DFT results

Task: estimate the r2SCAN+rVV10 result for CsInBr$_{3}$ (space group Fm$\bar{3}$m, no. 225).
Answer: formation enthalpy -1.41 eV/atom

Task: estimate the PBE result for Sn2(BO3)Cl (space group P321).
Answer: formation enthalpy -1.65 eV/atom

Q: What does r2SCAN+U give for Li$_{4}$Ti$_{3}$O$_{8}$ (space group C2, no. 5)?
A: The formation enthalpy is -2.92 eV/atom.

Q: What does r2SCAN give for CeNi2Sb2 (space group I4/mmm)?
A: The formation enthalpy is -0.64 eV/atom.

Q: What does PBE give for SmLiSe2 (space group No. 141)?
A: The formation enthalpy is -1.67 eV/atom.

Task: estimate the r2SCAN result for Cs4Ag2F13 (space group P4/mmm).
Answer: formation enthalpy -1.90 eV/atom

Measurements on BeAl2O4 (Pnma) find a formation enthalpy of -2291.2 kJ/mol (298 K).
Q: What does HSE06 give for olivine-type BeAl$_{2}$O$_{4}$?
A: The formation enthalpy is -3.09 eV/atom.

Q: What does r2SCAN give for Lu2Be2SiO7 (space group P-421m)?
A: The formation enthalpy is -3.41 eV/atom.